{"formula": "reaction HBr* → Br* + H* on Al-terminated Al3Ta(110) precovered with 7.2 Br per nm²", "case": "1.4 nm² of surface per periodic cell", "xc": "harmonic transition-state theory on r²SCAN+rVV10//rev-vdW-DF2", "remark": "the same calculation in rev-vdW-DF2 missed its lab check on clean surfaces' barriers; the surface itself rearranges; the layer has a lower arrangement that the search missed; may include a further rebuilding of the surface; the saddle is mainly another motion than the bond's breaking", "log10 k_fwd (s⁻¹) at 200 °C": 9.0, "log10 k_fwd (s⁻¹) at 300 °C": 9.5, "log10 k_fwd (s⁻¹) at 400 °C": 9.8}
{"formula": "BH2OC(CH3)(CHC(CH3)(O))* → acac* + BH2* on Mo(111)", "case": "acac: acetylacetonate", "xc": "harmonic transition-state theory on optB88-vdW//rev-vdW-DF2", "remark": "the same calculation in rev-vdW-DF2 missed its lab check on barriers; a lower, chelated state may have been missed", "log10 k_fwd (s⁻¹) at 200 °C": 9.9, "log10 k_fwd (s⁻¹) at 300 °C": 10.4, "log10 k_fwd (s⁻¹) at 400 °C": 10.7}
{"formula": "breakdown of HfH(NH)F already adsorbed on Hf/N-terminated HfN(100) into HfHF* and NH*", "xc": "harmonic transition-state theory on RPBE//rev-vdW-DF2", "log10 k_fwd (s⁻¹) at 200 °C": -14.7, "log10 k_fwd (s⁻¹) at 300 °C": -9.9, "log10 k_fwd (s⁻¹) at 400 °C": -6.5, "log10 of the site-normalized backward rate constant in s⁻¹ at unit coverages, 300 °C": 6.5}
{"formula": "reaction Ru(Me-amd)2(CO)2* → Ru(Me-amd)(CO)2* + Me-amd* on Ru(0001) precovered with 5.0 H per nm²", "case": "1.59 nm² cell, Me-amd: N,N'-dimethylacetamidinate", "xc": "harmonic transition-state theory on rev-vdW-DF2", "remark": "this method missed its lab check on clean surfaces' barriers; the search may have missed a lower arrangement of the layer; may be too fast, as any rise to the separated fragments isn't counted", "log10 k_fwd (s⁻¹) at 200 °C": 9.7, "log10 k_fwd (s⁻¹) at 300 °C": 10.4, "log10 k_fwd (s⁻¹) at 400 °C": 10.9}
{"formula": "surface step CpRh(cod)* + O* → CpRh(cyclo[CCH2CH2CHCHCH2CH2CH])* + OH* on the Rh(100) surface", "case": "cod: 1,5-cyclooctadiene", "xc": "harmonic transition-state theory on rev-vdW-DF2", "remark": "this method missed its lab check on barriers", "lg(kf/s⁻¹) at 200 °C, site-normalised, unit coverages": -2.1, "lg(kf/s⁻¹) at 300 °C, site-normalised, unit coverages": 0.5, "lg(kf/s⁻¹) at 400 °C, site-normalised, unit coverages": 2.3}
{"formula": "reaction Si3H8* + Cl* → SiH3SiH2SiH2* + HCl* on Co/Si-terminated CoSi(100) precovered with 8.5 Cl per nm²", "case": "1.17 nm² of surface per periodic cell", "xc": "harmonic transition-state theory on r²SCAN+rVV10//rev-vdW-DF2", "remark": "the same calculation in rev-vdW-DF2 missed its lab check on clean surfaces' barriers; the surface itself rearranges; it may split as it lands; the layer rearranges into a higher form than its reference, and a lower one may exist; the barrier may be too high, as the path starts above the reactants' lowest state; the slab's lower magnetic state isn't used", "lg(kf/s⁻¹) at 200 °C, site-normalised, unit coverages": -9.9, "lg(kf/s⁻¹) at 300 °C, site-normalised, unit coverages": -6.3, "lg(kf/s⁻¹) at 400 °C, site-normalised, unit coverages": -3.7}
{"formula": "reaction Ir(EtCp)(cod)* + O* → Ir(cyclo[CH2CH2CHCHCH2CHCHCH])(EtCp)* + OH* on Ir(100)", "case": "cod: 1,5-cyclooctadiene", "xc": "harmonic transition-state theory on optB88-vdW//rev-vdW-DF2", "remark": "the same calculation in rev-vdW-DF2 missed its lab check on barriers", "lg(kf/s⁻¹) at 200 °C, site-normalised, unit coverages": 2.9, "lg(kf/s⁻¹) at 300 °C, site-normalised, unit coverages": 4.6, "lg(kf/s⁻¹) at 400 °C, site-normalised, unit coverages": 5.9}
{"formula": "the reaction Cu(hfac)(cod)* → Cu(hfac)* + cod* on Al/Cu-terminated θ-CuAl2(101)", "case": "cod: 1,5-cyclooctadiene, hfac: hexafluoroacetylacetonate", "xc": "harmonic transition-state theory on RPBE//rev-vdW-DF2", "remark": "it probably has a faster way to split", "log10 k_fwd (s⁻¹) at 200 °C": 10.7, "log10 k_fwd (s⁻¹) at 300 °C": 11.2, "log10 k_fwd (s⁻¹) at 400 °C": 11.6, "log10 of the site-normalized backward rate constant in s⁻¹ at unit coverages, 300 °C": 6.1, "log10 of the reactive sticking probability at 300 °C": -5.9}
{"formula": "reaction Cu(dmap)* → Cu(CH3N(CH3)CH2C(CH3)O)* + H* on Al/Cu-terminated η2-CuAl(001) (axes b < c < a)", "case": "dmap: 1-dimethylamino-2-propoxide", "xc": "harmonic transition-state theory on RPBE//rev-vdW-DF2", "remark": "the barrier may be too low, as DFT didn't follow the whole path", "log10 k_fwd (s⁻¹) at 200 °C": -1.4, "log10 k_fwd (s⁻¹) at 300 °C": 1.2, "log10 k_fwd (s⁻¹) at 400 °C": 3.0, "log10 of the site-normalized backward rate constant in s⁻¹ at unit coverages, 300 °C": 5.8}
{"formula": "the reaction SiCl2CH3* → SiClCH3* + Cl* on Ni/Si-terminated NiSi(010) (axes b < a < c)", "xc": "harmonic transition-state theory on r²SCAN+rVV10//rev-vdW-DF2", "remark": "the same calculation in rev-vdW-DF2 missed its lab check on barriers", "log10 k_fwd (s⁻¹) at 200 °C": 8.7, "log10 k_fwd (s⁻¹) at 300 °C": 9.4, "log10 k_fwd (s⁻¹) at 400 °C": 9.9, "log10 of the site-normalized backward rate constant in s⁻¹ at unit coverages, 300 °C": 2.7}
{"formula": "reaction cyclo[C(CHCH2)CHCHCHCH]* → cyclo[C(CCH2)CHCHCHCH]* + H* on Ru/Si-terminated CsCl-type RuSi(110) precovered with 14.4 Si per nm²", "case": "0.97 nm² of surface per periodic cell", "xc": "harmonic transition-state theory on rev-vdW-DF2", "remark": "this method missed its lab check on clean surfaces' barriers; the surface itself rearranges; the layer rearranges into a higher form than its reference, and a lower one may exist; the barrier may be too high, as the path starts above the reactants' lowest state", "log10 k_fwd (s⁻¹) at 200 °C": -2.5, "log10 k_fwd (s⁻¹) at 300 °C": 0.3, "log10 k_fwd (s⁻¹) at 400 °C": 2.3}
{"formula": "the reaction Co(tmeda)Cl2* → Co(CH3N(CH2)CH2CH2N(CH3)CH3)Cl2* + H* on Si-terminated CoSi2(111) precovered with 6.1 I per nm²", "case": "1.49 nm² cell, tmeda: tetramethylethylenediamine", "xc": "harmonic transition-state theory on RPBE//rev-vdW-DF2", "remark": "an adsorbed state may be short-lived; the layer rearranges into a higher form than its reference, and a lower one may exist; the search may have missed a lower arrangement of the layer; the barrier may be too low, as DFT didn't follow the whole path; may be too fast, as any rise to the separated fragments isn't counted; the reactant is unbound in this method, so this means little", "log10 k_fwd (s⁻¹) at 200 °C": -12.4, "log10 k_fwd (s⁻¹) at 300 °C": -7.9, "log10 k_fwd (s⁻¹) at 400 °C": -4.8}